First-principles data

Hf on Ga's site near the interface of amorphous HfO2 on amorphous InGa3Zn2O8, 0.7 Å into the amorphous InGa3Zn2O8 from interface 2, at a site bonded to 4 O by r2SCAN (remark: one site in one model; shallow levels aren't counted) -> stable charge across the gap of amorphous InGa3Zn2O8 1 e